When a C atom (in C3H6O2; bonded to 2 H and 2 C) of reacted EtCOOH (inserted into a surface Si-Si bond) on H–Si(100)(2×1) with one Si–H bond per dimer atom (adsorbate coverage of 0.85 per nm²) is calculated with r2SCAN on r2SCAN+rVV10 geometries (remark: other products may be lower), the ground-state partial charge on C from Bader analysis is 0.08 e, the Bader charge on C in the core-hole state, including the charge of the hole is -1.08 e and the change in adsorbate Bader electron population from the ground state to the core-hole state (overestimates electron transfer) is 0.21.
When a C atom (in C4F6; bonded to 2 C and F) of reacted hexafluorobutadiene (inserted into a surface Si-O bond) on dehydrated amorphous SiO2 surface exposing strained silicon atoms and bearing 1.4 free OH groups per square nanometer (adsorbate coverage of 0.69 per nm²) is calculated with r2SCAN on r2SCAN+rVV10 geometries (remark: one small patch, and a learned potential made the glass; the surface is metastable, as it has a lower form; other products may be lower), the ground-state partial charge on C from Bader analysis is 0.71 e, the Bader charge on C in the core-hole state, including the charge of the hole is -0.50 e and the change in adsorbate Bader electron population from the ground state to the core-hole state (overestimates electron transfer) is 0.16.